Computed values

| formula | symmetry | case | theory | remark | defect formation energy of dissolved Ag, chemical potentials fixed by bulk Ag and bulk Al [eV] |
|---|---|---|---|---|---|
| cubic OsAl | No. 221 | Al-site Ag | r²SCAN | not checked against measurements | 3.74 |